DFT results

DFT (PBE) run on L12 PtNi3 (space group Pm-3m, no. 221) finished: D_calc = 12.62 g/cc, average distance from each atom to its closest neighbor = 2.584 Å, a = 3.655 Å, mean Ni-site bond distance (CN = 12) = 2.584 Å; vs experimental value: a = 3.67 Å (cP4)
DFT (PBE) run on AlSb (space group F-43m, no. 216), uniaxially strained by +0.8% along [110] finished: D_calc = 4.092 g/cc, average distance from each atom to its closest neighbor = 2.693 Å, min. Sb–1NN distance = 2.693 Å, maximum first-shell bond length around antimony = 2.699 Å, mean strain normal to the load axis = -0.196 %; vs experimental value: unstrained AlSb (F-43m): density 4.26 g/cm³ (300 K)
DFT (PBEsol) run on PbO2 (space group P4_2/mnm, no. 136) finished: D_calc = 8.460 g/cc, average distance from each atom to its closest neighbor = 1.778 Å, a = 4.379 Å, length of lattice vector c = 4.897 Å, mean Pb-site bond distance (CN = 6) = 2.490 Å; vs experimental value: density 9640 kg/m³ (298 K), a = 4.96 Å (tP6)
r2SCAN meta-GGA run on MoSi3C4 (space group P3m1, no. 156) finished: D_calc = 4.331 g/cc, average distance from each atom to its closest neighbor = 1.910 Å, a = 3.095 Å, length of lattice vector c = 21.10 Å, mean Mo-site bond distance (CN = 4) = 2.033 Å